r²SCAN-D4/SMD//B3LYP-D4 run on Si-Si bond cleavage in Si(SiH₃)F₂-SiH₃ (a cluster model of silicon) by NH₃ in aqueous solution, 3 further explicit waters, etchant at 1 mol/L, associative path (remark: this method missed its lab check; the change with temperature is unreliable) finished: log10 of the Eyring rate constant per bond (s⁻¹) at 80 °C and 1 M etchant = -2.9
LC-ωPBE-D3(BJ)/SMD//B3LYP-D4 run on the aqueous cleavage of the Ga-P bond of Ga(OH)2(H2O)-PH2 (a cluster model of GaP) by OH⁻, 4 further explicit waters, etchant at 1 mol/L, hydrolysis (remark: this method missed its lab check; the change with temperature is unreliable; the vibrations don't confirm a saddle; the metal has fewer neighbors than in many solids, so may react far more easily than its film; the metal may hold too few waters; ωB97M-V's barriers on metals are below measured ones) finished: log10 of the Eyring rate constant per bond (s⁻¹) at 80 °C and 1 M etchant = -0.7
LC-ωPBE-D3(BJ)/SMD//B3LYP-D4 run on the aqueous cleavage of the Si-H bond of Si(SiH3)(CH3)(OH)-H (a cluster model of silicon with carbon) by water, 3 further explicit waters, in pure water, associative path (remark: this method missed its lab check; the change with temperature is unreliable) finished: lg(k/s⁻¹) per bond from Eyring theory in pure H2O at 80 °C = -6.2, lg(k/s⁻¹) per bond from Eyring theory in pure H2O at 160 °C = -4.3
PBE0-D3(BJ)/SMD//B3LYP-D4 run on aqueous-phase reaction of HF₂⁻ with Si(OH)₂F-SiH₃ (Si cluster model) that breaks the Si-Si bond, 3 further explicit waters, etchant at 1 mol/L, associative path (remark: this method missed its lab check; the change with temperature is unreliable) finished: log10 of the Eyring rate constant per bond (s⁻¹) at 80 °C and 1 M etchant = 1.5